BaCaAg2Sn2 [C2] | rev-vdW-DF2 (remark: doubtful: it includes the strain energy of another functional's geometry) | formation energy referenced to the Imm2 phases of BaAgSn and CaAgSn 15.66 meV atom⁻¹